Within r2SCAN+SOC, hole carriers in trigonal rubidium palladium carbide (Rb2PdC2) (P-3m1, #164) is found to have a Seebeck coefficient S at T = 900 K and doping concentration 1e+18 cm⁻³ of 796 uV/K, a Seebeck coefficient S at T = 900 K and doping concentration 1e+19 cm⁻³ of 599 uV/K, a Seebeck coefficient S at T = 900 K and doping concentration 1e+20 cm⁻³ of 400 uV/K and a Seebeck coefficient S at T = 900 K and doping concentration 1e+21 cm⁻³ of 201 uV/K. Electrons as charge carriers in B1 MgSe was studied in HSE06+SOC, where its Seebeck coefficient S at T = 900 K and doping concentration 1e+18 cm⁻³ equals -575 uV/K, its Seebeck coefficient S at T = 900 K and doping concentration 1e+19 cm⁻³ equals -378 uV/K and its Seebeck coefficient S at T = 900 K and doping concentration 1e+20 cm⁻³ equals -191 uV/K. Within r2SCAN+SOC, electrons as charge carriers in orthorhombic calcium magnesium oxide (CaMgO2) (Pnma, #62) is found to have a Seebeck coefficient S at T = 900 K and doping concentration 1e+18 cm⁻³ of -563 uV/K, a Seebeck coefficient S at T = 900 K and doping concentration 1e+19 cm⁻³ of -368 uV/K, a Seebeck coefficient S at T = 900 K and doping concentration 1e+20 cm⁻³ of -194 uV/K and a Seebeck coefficient S at T = 900 K and doping concentration 1e+21 cm⁻³ of -80 uV/K. Hole carriers in cubic cesium sodium thallium fluoride (Cs2NaTlF6) (Fm-3m, #225) was studied in HSE06+SOC (remark: The holes are so heavy that they may hop rather than move in bands, which the calculation assumes), where its Seebeck coefficient S at T = 900 K and doping concentration 1e+18 cm⁻³ equals 904 uV/K, its Seebeck coefficient S at T = 900 K and doping concentration 1e+19 cm⁻³ equals 706 uV/K, its Seebeck coefficient S at T = 900 K and doping concentration 1e+20 cm⁻³ equals 508 uV/K and its Seebeck coefficient S at T = 900 K and doping concentration 1e+21 cm⁻³ equals 308 uV/K.